Calculated properties

| crystal | symmetry | case | theory | calculated band gap [eV] | experiment |
|---|---|---|---|---|---|
| LaBa2O3 | - | (001) slab, slab thickness of about 12 Å, indexed in the ordered cell, Ba atoms nearest the surface replaced with Ca | TM | 0.0 | - |
| AlB2-type YB2(10-11) surface | P6/mmm | film thickness 20.5 Å | HSE | 0.0 | bulk YB2 (P6/mmm): band gap 0 eV (metallic, no gap) |
| BiCaO2I(110) surface | Cmcm | film thickness 15.7 Å | HSE | 4.0 | - |
| Pt3Cs2Te4(110) surface | Fmmm | film thickness 9.0 Å | r²SCAN | 0.0 | - |
| CdGeN2 | - | (010) slab, slab thickness of about 14 Å, indexed in the ordered cell, Cd atoms nearest the surface replaced with Mg | HSE | 2.3 | - |
| Cu2PdSc2(110) surface | I4/mmm | film thickness 11.6 Å | HSE | 0.0 | - |
| PtIr | I4_1/amd | - | HSE | 0.0 | - |
| GaSiO3 | P-31m | - | HSEsol | 5.3 | - |